DFT results

Q: What does LDA give for hexagonal La7Sc [P-6m2, hexagonal] (remark: doubtful: it includes the strain energy of another functional's geometry)?
A: The energy of mixing from Sc and La in the P63/mmc structure is 12.61 meV/atom.